First-principles data

## wurtzite GaN (space group P63mc, #186), P–As defect pair (P_N–As_N), charge +1, spin 1/2, about C1 symmetry, nucleus: Ga with 3 N at 1.92 to 1.93 Å and 1 P at 2.28 Å, 5.04 Å from the atom with the most spin
PBEsol on HSE06 geometries results
remark: the isotropic part lacks core polarization
⁶⁹Ga isotropic hyperfine coupling: 90.0 MHz
b(⁶⁹Ga) (axial hf term, A∥ = a + 2b): 20.6 MHz